r²SCAN+rVV10 predicts that a full inhibitor layer of (dimethylamino)trimethylsilane (bound by SiMe3(NMe2) → SiC3H9* + C2H6N*) on bare (001) face of TiSi2 in the C54 structure (Strukturbericht notation) (surface cell area 1.57 nm², 1.3 molecules nm⁻²) (remark: the slab has a lower form) has a mean length of the Si-Si bonds to the surface of 2.36 Å, an average carbon–titanium distance for the bonds that attach the adsorbate to the surface of 2.61 angstrom, a mean charge of a molecule's largest adsorbed fragment from Bader analysis of -0.22 e and a μ_cell(inhibited) − μ_cell(uninhibited), positive for the positive end outward of 0.80 e Å.